DFT results

## SnGeTe3(0 1 0) surface (Ima2), 6.3 Å thick film
r2SCAN results
work function: 4.98 eV

## Ta2Ge (Pnma), (100) surface, 10.2 Å film
PBEsol results
DOS near E_F (about ±0.2 eV): 0.615 states/eV per atom

## CuAgCd4Ga2Se8 (Pm)
PET-OMAD-S+D3(BJ) (machine-learned potential) results
bulk elastic modulus: 61 GPa

## TaIr (Pmma), Cd(Ir) (site 2 of 2), 1 out of 12
SCAN+rVV10 results
DOS near E_F (about ±0.4 eV): 0.714 states/eV per atom

## Cd2Zn3Se5 (R3m)
SOGGA results
calculated widest DOS gap near the Fermi level E_F: 0.640 eV
calculated HOMO-LUMO energy gap ΔE_HL: 0.640 eV

## Y6In5Ga (C2/m), neutral Y(In) (site 2 of 3), 36-atom simulation cell
HSEsol results
DOS near E_F (about ±0.4 eV): 0.552 states/eV per atom

## MgAl2GeN4 (I-42m)
LDA results
remark: doubtful: it includes the strain energy of another functional's geometry
formation energy: -1.30 eV/atom

## WAl5 (P6_322), Ta(W), 1 out of 6
LDA results
DOS near E_F (about ±0.4 eV): 0.189 states/eV per atom

## FePt3 (P4/mmm), Ti substituting for Pt (site 2 of 2), 1 in 24
r2SCAN results
DOS near E_F (about ±0.4 eV): 0.664 states/eV per atom
spin polarization near the Fermi level: 2.70 %
net μ_spin per cell: 0.835 μB
maximum local spin moment: 3.521 μB

## LaY3Hf3ZrO14 (R-3m)
SevenNet-0 (machine-learned potential) results
Voigt–Reuss–Hill shear modulus: 83.81 GPa
VRH Young's modulus: 215.0 GPa
elastic constant C11: 283.4 GPa
elastic constant C12: 112.5 GPa
elastic constant C13: 110.5 GPa
elastic constant C33: 251.4 GPa

## Hf2TaRu (P4/mmm), Zr substituting for Hf, 1 in 16
r2SCAN results
cell parameter a: 3.224 Å
c: 7.110 Å
average of the 13 shortest interatomic distances from the doping site: 3.047 Å
volume change per atom: 0.204 %

## DyFe4Cu3O12 (Im-3)
PBEsol results
DOS near E_F (about ±0.4 eV): 0.819 states/eV per atom
spin polarization near the Fermi level: -51.03 %
maximum local spin moment: 4.881 μB